Calculated properties

Task: estimate the r2SCAN result for TmMg4Ir5 in P4/m.
Answer: average volume per atom 16 A^3/atom

Task: estimate the r2SCAN result for Na4UO5 in I4/m.
Answer: crystallographic density D_x 5.24 g/cm³, formation energy with respect to competing phases -64 meV per atom and crystal binding energy relative to isolated atoms 4.93 eV/atom

Q: What does r²SCAN+U give for NaNi2SbO6 in C2/m?
A: The E_f is -1.3 eV/atom.

Q: What does r²SCAN+U give for Fe2OF4 in I222?
A: The E_f is -2.3 eV/atom.

Q: What does rev-vdW-DF2 give for Ti2CdH2 in I4/mmm?
A: The crystallographic density D_x is 6.03 g/cm³ and the density of states at the Fermi energy is 0.766 per eV per atom.

Task: estimate the r²SCAN+U result for Li5Al3V2O10 in C2/m.
Answer: crystallographic density D_x 3.79 g/cm³ and formation energy with respect to competing phases 22 meV per atom

Task: estimate the PBE result for Sm2ZrN3 in C2/m.
Answer: average volume per atom 15 A^3/atom

Q: What does r²SCAN+U give for FeGeO3 in Cc?
A: The magnetic moment is 0.0 μB per atom.